DFT results

According to HSE06 + spin-orbit coupling, conduction electrons in MoWTe4 (Cmm2) has a Seebeck coefficient at 600 K (doping 1e+18 per cm³) of -654 μV/K, a Seebeck coefficient at 600 K (doping 1e+19 per cm³) of -457 μV/K, a Seebeck coefficient at 600 K (doping 1e+20 per cm³) of -270 μV/K and a Seebeck coefficient at 600 K (doping 1e+21 per cm³) of -117 μV/K.
According to r2SCAN + spin-orbit coupling, holes in brookite TiO2 (Pbca) has a Seebeck coefficient at 600 K (doping 1e+18 per cm³) of 731 μV/K, a Seebeck coefficient at 600 K (doping 1e+19 per cm³) of 534 μV/K, a Seebeck coefficient at 600 K (doping 1e+20 per cm³) of 342 μV/K and a Seebeck coefficient at 600 K (doping 1e+21 per cm³) of 185 μV/K.
At the HSE06 + spin-orbit coupling level, valence-band holes in Zn4SeS3 (R3m) shows a Seebeck coefficient at 600 K (doping 1e+18 per cm³) of 529 μV/K, a Seebeck coefficient at 600 K (doping 1e+19 per cm³) of 332 μV/K, a Seebeck coefficient at 600 K (doping 1e+20 per cm³) of 151 μV/K and a Seebeck coefficient at 600 K (doping 1e+21 per cm³) of 60 μV/K.
According to HSE06 + spin-orbit coupling, valence-band holes in Ca3As2P (P-62m) has a Seebeck coefficient at 600 K (doping 1e+18 per cm³) of -55 μV/K, a Seebeck coefficient at 600 K (doping 1e+19 per cm³) of 290 μV/K, a Seebeck coefficient at 600 K (doping 1e+20 per cm³) of 150 μV/K and a Seebeck coefficient at 600 K (doping 1e+21 per cm³) of 54 μV/K.
According to r2SCAN + spin-orbit coupling, holes in ScNbPt2Sn2 (Pmn21) (remark: The undoped crystal's own electrons and holes change the coefficient by 10 μV/K or more up to 10¹⁸ per cm³ at 600 K and up to 10¹⁹ at 900 K, and the second set's often at heavier doping and lower temperature too. Those values, of which some even have their sign reversed, hang on the gap, and on giving electrons and holes the same relaxation time. HSE06 gives these bands a gap of 0.88 eV) has a Seebeck coefficient at 600 K (doping 1e+18 per cm³) of 360 μV/K, a Seebeck coefficient at 600 K (doping 1e+19 per cm³) of 414 μV/K, a Seebeck coefficient at 600 K (doping 1e+20 per cm³) of 223 μV/K and a Seebeck coefficient at 600 K (doping 1e+21 per cm³) of 69 μV/K.
At the r2SCAN + spin-orbit coupling level, electrons in KBrF6 (R-3m) (remark: The electrons are so heavy that they may hop rather than move in bands, which the calculation assumes) shows a Seebeck coefficient at 600 K (doping 1e+18 per cm³) of -820 μV/K, a Seebeck coefficient at 600 K (doping 1e+19 per cm³) of -622 μV/K, a Seebeck coefficient at 600 K (doping 1e+20 per cm³) of -423 μV/K and a Seebeck coefficient at 600 K (doping 1e+21 per cm³) of -224 μV/K.
According to r2SCAN + spin-orbit coupling, conduction electrons in ScSb3Te6 (R-3m) (remark: The undoped crystal's own electrons and holes change the coefficient by 10 μV/K or more up to 10¹⁸ per cm³ at 600 K and up to 10¹⁹ at 900 K, and the second set's often at heavier doping and lower temperature too. Those values hang on the gap, and on giving electrons and holes the same relaxation time. r2SCAN usually makes a gap too narrow. HSE06 gives these bands a gap of 0.87 eV) has a Seebeck coefficient at 600 K (doping 1e+18 per cm³) of -525 μV/K, a Seebeck coefficient at 600 K (doping 1e+19 per cm³) of -416 μV/K, a Seebeck coefficient at 600 K (doping 1e+20 per cm³) of -226 μV/K and a Seebeck coefficient at 600 K (doping 1e+21 per cm³) of -83 μV/K.
According to HSE06 + spin-orbit coupling, conduction electrons in ferroelectric tin thiohypodiphosphate has a Seebeck coefficient at 600 K (doping 1e+18 per cm³) of -609 μV/K, a Seebeck coefficient at 600 K (doping 1e+19 per cm³) of -411 μV/K, a Seebeck coefficient at 600 K (doping 1e+20 per cm³) of -216 μV/K and a Seebeck coefficient at 600 K (doping 1e+21 per cm³) of -61 μV/K.